First-principles data

crystal & space group & case & functional & d$_{min}$(Fe–P), q = 0 [Å] & off-center distance of the Fe dopant, charge state 0 [Å] & d$_{min}$(Fe–P), q = -1 [Å] & off-center distance of the Fe dopant, charge state -1 [Å] \\
\hline
ordered In$_{0.25}$Al$_{0.75}$P & P$\bar{4}$3m & iron on the aluminum site, alloy with ordered site occupancies & HSE & 2.38 & 0.00 & 2.40 & 0.00 \\